First-principles data

Calculations on Ba2SrHf3O9 (P-3m1) with PBE yield a volume of 15 Å^3/atom.

With r2SCAN, we obtain for Cu<sub>3</sub>Ni (I4/mmm, tetragonal) ([100] axis strained uniaxially by +2%) a volume of 11 Å^3/atom.